r2SCAN+SOC predicts that LaAg2Sn in P63/mmc has a density of states within about 0.4 eV of the Fermi level of 0.578 states/eV per atom.
HSE06 gives neutral vanadium on the Nb site (next to 4 Mo and 4 Nb) in cubic Nb2VMo in F-43m, cubic (32-site supercell, all Δμ = 0 relative to the elemental phases) (remark: doubtful: it includes the strain energy of another functional's geometry) a defect formation energy of 0.07 eV.
LAK gives orthorhombic Li2Ba2BiSb in Imma, orthorhombic a hole mass (harmonic mean over directions) of 0.187 m_e.
rev-vdW-DF2 predicts that a sheet of Hf2PtSe3Te3 in Cm (2 layers) (remark: doubtful: the cells may differ in a second way, such as a distortion that only some of them made, so their differences needn't come from the stated change) has an ionization energy of 4.93 eV.
HSE06 gives the (11-20) surface of Cd4HgSTe4 in R3m (9.0 Å film) a computed band gap of 1.93 eV.
PET-MAD-S 1.6 (machine-learned potential) predicts that the (010) surface plane of monoclinic InAl3P3As in Cm, monoclinic (t_film = 6.0 Å) has a surface energy of 0.92 J/m2.
AM05 gives Hg at the Ga position in hexagonal CaGa2As2 in P63/mmc, hexagonal (1 in every 28 substituted) (remark: doubtful: it includes the strain energy of another functional's geometry) a substitution energy of -0.04 eV.
r2SCAN+D3(BJ)-ATM gives Cl substituting for I (next to 3 Mg) in Mg2VI6 in P-1 (1 in 24) a substitution energy of -0.93 eV.
HSE06 predicts that the (001) surface plane of monoclinic ZnSb2 in P21/c, monoclinic (t_film = 12.9 Å) has a computed band gap of 1.14 eV.
r2SCAN predicts that a neutral Al vacancy (site 1 of 3) in Sr2Zn3InAl4 in P-4m2 (30-atom cell, from the pure elements) has a defect formation energy of 1.58 eV.
TASK predicts that Nb at the U position in cubic K4BaU3O12 in Im-3m, cubic (1 in every 6 substituted) has a net spin moment of the cell of 1 μB and a largest spin moment on one atom of 0.175 μB.
PBEsol predicts that Fe6Ga2B in P-62m has a density of states within about 0.4 eV of the Fermi level of 0.755 states/eV per atom, a spin polarisation near the Fermi level of -32.29 %, a largest spin moment on one atom of 2.284 μB, a magnetocrystalline anisotropy (positive for an easy axis) of -0.073 meV/atom, a magnetocrystalline anisotropy per volume (positive for an easy axis) of -1.056 MJ/m³ and an orbital moment of the most magnetic element of 0.057 μB.
r2SCAN predicts that the (11-20) surface of BaRh2Zn in R3m (10.9 Å film) has a density of states within about 0.2 eV of the Fermi level of 1.038 states/eV per atom.
r2SCAN gives a neutral Au vacancy in tetragonal Ti5VAu2 in P-4m2, tetragonal (supercell of 32 atoms) a mean outward shift of the defect site's first shell of neighbours of 0.007 Å and a largest shift of a host atom of 0.036 Å.
PBEsol gives the (100) surface of Fe4Co3 in I4/mmm (5.6 Å film) a work function of 4.13 eV.
HLE17 gives neutral interstitial O in monoclinic RbVOBr4 in C2, monoclinic (supercell of 28 atoms) a computed widest gap near the Fermi level of 0.593 eV and a computed gap between filled and empty levels of 0.593 eV.
r2SCAN predicts that a neutral Ge vacancy in cubic Rh2ZnGe in Fm-3m, cubic (supercell of 32 atoms) has a mean outward shift of the defect site's first shell of neighbours of 0.078 Å and a largest shift of a host atom of 0.121 Å.
HSE06 gives the (10-10) surface of Ca3CuIn3Si2 in P-62m (6.2 Å film) (remark: doubtful: it includes the strain energy of another functional's geometry) a surface energy of 1.00 J/m2.
PET-MAD-S 1.6 (machine-learned potential) gives Pt at the Pd position in A15 Ti3Pd (1 in every 8 substituted) a substitution energy of -1.35 eV.
r2SCAN+D3(BJ) predicts that tetragonal titanium monotelluride (TiTe) in P4/nmm, tetragonal has a density of states within about 0.4 eV of the Fermi level of 0.706 states/eV per atom.
r2SCAN predicts that tetragonal Ta3MoRu10Co2 in I4/mmm, tetragonal has an energy of formation of -0.12 eV/atom.
PBEsol predicts that Sn at the vanadium position in A15 V3Ge (1 in every 24 substituted) has a density of states within about 0.4 eV of the Fermi level of 0.990 states/eV per atom.
r2SCAN predicts that a neutral Ca-on-Ge antisite in Ca2GeP2 in Cmc21 (30-atom cell) has a computed widest gap near the Fermi level of 0.531 eV and a computed gap between filled and empty levels of 0.531 eV.
HISS gives CaLaPt4In2 in P-6m2 a computed band gap of 0.00 eV.